Simulation summary

We ran r2SCAN+rVV10 on Y2LaBa3Te6 (space group C2/m) and found that its shear modulus is 25.7 GPa, its modulus of elasticity is 65.3 GPa, its Poisson's ratio σ is 0.27, its mass density is 5.79 g cm⁻³, its bulk modulus is 47.0 GPa and its AU is 2.4. We ran r2SCAN+U on VTiMg30O32 (space group P4/mmm) and found that its mean Bader atomic volume of magnesium is 4.5 Å³, its mean Bader atomic volume of titanium is 9.5 Å³, its mean Bader atomic volume of vanadium is 9.3 Å³ and its mean Bader atomic volume of oxygen is 14.0 Å³.